Computed values

Compound & Space group & Theory & Result \\
\hline
Co2MnS4 (cobalt manganese sulfide) & P4_122 & r2SCAN meta-GGA & field gradient Vzz (Mn) -0.52 ×10²¹ V/m²; field gradient's asymmetry (Mn) 0.64; quadrupole coupling size (Mn) 4.11 MHz; highest NQR line (Mn) 1.16 MHz \\
LiSr2IO6 & C2/m & r2SCAN meta-GGA & distance to the next valence band 0.01 eV \\